| formula | system | method | remark | result |
|---|---|---|---|---|
| the aqueous cleavage of the Si-O bond of SiF3-OPO(OH)2 (a cluster model of phosphosilicate glass) by HF with H3O⁺ | 3 further explicit waters, etchant at 1 mol/L, its parts already together, associative path | r²SCAN-D4/SMD//B3LYP-D4 | this method missed its lab check | G(first intermediate, adduct) − G(separated reactants) at 25 °C -33.1 kJ mol⁻¹ |
| the aqueous oxidation of the Ga-Sb bond of Ga(OH)2(H2O)-SbH2 (a cluster model of GaSb) by Br2 | 3 further explicit waters, etchant at 1 mol/L, multistep oxidation | LC-ωPBE-D3(BJ)/SMD//B3LYP-D4 | this method missed its lab check; includes the metal's uptake of water; the metal may hold too few waters | Gibbs free energy of Int-1 referenced to reactants at infinite separation, bond whole, oxidant cleaved, no new group besides water on the metal, T = 25 °C -191.2 kJ mol⁻¹; second-intermediate Gibbs free energy relative to the reactant asymptote, with the bond whole and no new group other than water on the metal after the oxidant has split, 25 °C -219.8 kJ mol⁻¹; ΔG of the product complex vs. separated reactants (25 °C) -280.3 kJ mol⁻¹ |
| aqueous Si(SiH3)2(OH)-H + OH⁻ reaction (Si-H cleavage, Si cluster model) | 3 further explicit waters, etchant at 1 mol/L, associative path | PBE0-D3(BJ)/SMD//B3LYP-D4 | this method missed its lab check | G(first intermediate, adduct) − G(separated reactants) at 25 °C 19.6 kJ mol⁻¹; relative free energy of the bond-cleaved second intermediate bearing a new group on its center (25 °C, sum of isolated reactants set to zero) 25.6 kJ mol⁻¹ |
| Si–O bond cleavage in SiF3-OSiF3 (a cluster model of SiO2) by HF2⁻ in aqueous solution | 3 further explicit waters, etchant at 1 mol/L, associative path | ωB97M-V/SMD//B3LYP-D4 | this method missed its lab check | G(first intermediate, adduct) − G(separated reactants) at 25 °C -39.5 kJ mol⁻¹; ΔG‡ of TS2 (Si–F bond making with H transfer, 25 °C) measured from the separated reactants -33.5 kJ mol⁻¹; ΔG(IM2) relative to isolated reactants (adduct, T = 25 °C) -61.0 kJ mol⁻¹; Gibbs free energy change from the isolated reactants to the third transition state (coupled Si-O cleavage and H transfer) at 25 °C -47.8 kJ mol⁻¹; ΔG of the product complex vs. separated reactants (25 °C) -72.9 kJ mol⁻¹ |
| hydrolytic Si–N scission by the acid H3O⁺(aq) in a Si(NH2)3-NH2 cluster representing silicon nitride | 4 further explicit waters, etchant at 1 mol/L, associative path | r²SCAN-D4/SMD//B3LYP-D4 | this method missed its lab check; a structure keeps a stray imaginary mode | G(first intermediate, adduct) − G(separated reactants) at 25 °C -36.4 kJ mol⁻¹ |
| the aqueous oxidation of the Ge-Si bond of GeH2F-SiH3 (a cluster model of SiGe) by HO2⁻ | 3 further explicit waters, etchant at 1 mol/L, multistep oxidation | LC-ωPBE-D3(BJ)/SMD//B3LYP-D4 | this method missed its lab check | G(first intermediate, adduct) − G(separated reactants) at 25 °C 18.9 kJ mol⁻¹; Gibbs energy of the second intermediate relative to the separated reactants, with the bond intact, 25 °C 9.9 kJ mol⁻¹; ΔG_IM3 relative to the separated reactants, broken bond left unreplaced, 25 °C 21.3 kJ mol⁻¹; Gibbs energy of the fourth transition state relative to the separated reactants (Ge-O forms and O-O breaks, 25 °C) 52.1 kJ/mol; ΔG of the product complex vs. separated reactants (25 °C) -461.0 kJ mol⁻¹ |
| the aqueous oxidation of the Ge-Si bond of Ge(OSiH3)2(SiH3)-SiH3 (a cluster model of SiGe under its native oxide) by H2O2 | 3 further explicit waters, etchant at 1 mol/L, multistep oxidation | ωB97M-V/C-PCM//B3LYP-D4 | this method missed its lab check | free energy at 25 °C of the 1st intermediate, before bond scission, taking the separated reactants as zero 87.6 kJ mol⁻¹; Gibbs energy of the second reaction intermediate referenced to the infinitely separated reactants (after bond scission, with no group in its place, 25 °C) 57.2 kJ mol⁻¹; Gibbs energy of the third transition state relative to the separated reactants (Ge-O forms, O-O breaks and 2 H transfers, 25 °C) 89.4 kJ/mol |
| aqueous cleavage of the Si-As bond of SiF3-AsH2 (a cluster model of arsenic-doped silicon) by F⁻ | 3 further explicit waters, etchant at 1 mol/L, associative path | DLPNO-CCSD(T)/CBS//B3LYP-D4 plus ωB97M-V/SMD solvation | this method missed its lab check | G(first intermediate, adduct) − G(separated reactants) at 25 °C -16.4 kJ mol⁻¹; G_rel(TS2) at 25 °C (Si–O bond making, isolated reactants = 0) 8.2 kJ mol⁻¹; ΔG(IM2) relative to isolated reactants (adduct, T = 25 °C) 0.7 kJ mol⁻¹; ΔG of TS3 vs. separated reactants (Si-As bond breaking, 2 H transfers, 25 °C) 31.8 kJ mol⁻¹; ΔG of the product complex vs. separated reactants (25 °C) -100.4 kJ mol⁻¹ |
| Si–Ge bond cleavage in SiF3-Ge(SiH3)3 (a cluster model of SiGe) by HF2⁻ in aqueous solution | 3 further explicit waters, etchant at 1 mol/L, associative path | PBE0-D3(BJ)/SMD//B3LYP-D4 | this method missed its lab check | G(first intermediate, adduct) − G(separated reactants) at 25 °C -13.3 kJ mol⁻¹; ΔG‡ of TS2 (Si–F bond making with H transfer, 25 °C) measured from the separated reactants 12.5 kJ mol⁻¹; ΔG(IM2) relative to isolated reactants (adduct, T = 25 °C) -9.5 kJ mol⁻¹; G_rel of the 3rd TS (Si-Ge bond-breaking step, T = 25 °C, zero at isolated reactants) 3.7 kJ mol⁻¹; free-energy change for forming the third intermediate (cleaved bond, new group at the reaction centre) from the separated reactants at 25 °C -18.4 kJ mol⁻¹; ΔG_TS4 relative to the sum of the isolated reactants (H transfer, T = 25 °C) -17.2 kJ mol⁻¹ |
| OH⁻-mediated Si–N bond breaking in the SiF3-N(SiH3)2 cluster model of silicon nitride in water | 4 further explicit waters, etchant at 1 mol/L, associative path | r²SCAN-D4/SMD//B3LYP-D4 | this method missed its lab check; a structure keeps a stray imaginary mode | G(first intermediate, adduct) − G(separated reactants) at 25 °C -13.9 kJ mol⁻¹ |
| aqueous cleavage of the Hf-N bond of Hf(NH2)3-NHHf(NH2)3 (a cluster model of a nitrogen-rich nitride of Hf) by F⁻ | 3 further explicit waters, etchant at 1 mol/L, a path on which the metal first binds the new group | ωB97M-V/C-PCM//B3LYP-D4 | this method missed its lab check; includes the metal's uptake of water; the metal may hold too few waters; forms with a further bridge, which can be much lower, were left out | free-energy difference at 25 °C (first intermediate, with the bond intact and a non-water entering group attached to the metal, minus separated reactants) -318.7 kJ mol⁻¹; Gibbs free energy of the second transition state (H transfer) relative to the separated reactants at 25 °C -272.5 kJ mol⁻¹; second-intermediate free energy referenced to the free reactants (bond not yet broken, entering group other than water bonded to the metal, 25 °C) -298.1 kJ mol⁻¹; G_rel of the 3rd TS (Hf-N bond-breaking step, T = 25 °C, zero at isolated reactants) -250.7 kJ mol⁻¹ |
| the aqueous cleavage of the Si-Si bond of SiF3-SiH2PH2 (a cluster model of phosphorus-doped silicon) by HF2⁻ | 3 further explicit waters, etchant at 1 mol/L, associative path | DLPNO-CCSD(T)/CBS//B3LYP-D4 plus ωB97M-V/SMD solvation | this method missed its lab check | G(first intermediate, adduct) − G(separated reactants) at 25 °C -11.8 kJ mol⁻¹; ΔG‡ of TS2 (Si–F bond making with H transfer, 25 °C) measured from the separated reactants 16.6 kJ mol⁻¹; ΔG(IM2) relative to isolated reactants (adduct, T = 25 °C) 6.8 kJ mol⁻¹; ΔG_rel(TS3) vs. separated reactants, Si-Si dissociation, 25 °C 47.9 kJ mol⁻¹; free-energy change for forming the third intermediate (cleaved bond, new group at the reaction centre) from the separated reactants at 25 °C 26.1 kJ mol⁻¹; ΔG of the product complex vs. separated reactants (25 °C) -148.8 kJ mol⁻¹ |
| the aqueous cleavage of the Si-H bond of Si(OSiH3)3-H (a cluster model of silicon's native oxide) by OH⁻ | 3 further explicit waters, etchant at 1 mol/L, associative path | PBE0-D3(BJ)/SMD//B3LYP-D4 | this method missed its lab check | G(first intermediate, adduct) − G(separated reactants) at 25 °C 12.0 kJ mol⁻¹; relative free energy of the bond-cleaved second intermediate bearing a new group on its center (25 °C, sum of isolated reactants set to zero) 18.4 kJ mol⁻¹ |
| Si–Si bond scission by NH2O⁻ in water for the silicon model cluster Si(SiH3)2F–SiH3 | 3 further explicit waters, etchant at 1 mol/L, associative path | ωB97M-V/C-PCM//B3LYP-D4 | this method missed its lab check | G(first intermediate, adduct) − G(separated reactants) at 25 °C -27.8 kJ mol⁻¹; G_rel(TS2) at 25 °C (Si–O bond making, isolated reactants = 0) 0.7 kJ mol⁻¹; ΔG(IM2) relative to isolated reactants (adduct, T = 25 °C) -15.4 kJ mol⁻¹; ΔG_rel(TS3) vs. separated reactants, Si-Si dissociation, 25 °C 14.1 kJ mol⁻¹; free-energy change for forming the third intermediate (cleaved bond, new group at the reaction centre) from the separated reactants at 25 °C -20.4 kJ mol⁻¹; ΔG_TS4 relative to the sum of the isolated reactants (H transfer, T = 25 °C) -10.8 kJ mol⁻¹ |